Formula; Space group; Case; Functional; Result
Tl2CO3 (001) surface; C2/m; film 6.4 angstroms in thickness; TM; EA 2.43 eV
La2Y2BiSb; Imma; -; r2SCAN; E_f -0.95 eV per atom
AgAlS2; Pna21; (010) surface, 11.8 Å film; PBEsol; EA 4.07 eV
Ta2Nb3CN4; P-6m2; O_N (next to 3 Nb and 3 Ta), on 1 of 16 sublattice sites; SevenNet-0 (machine-learned potential); substitution energy -0.81 eV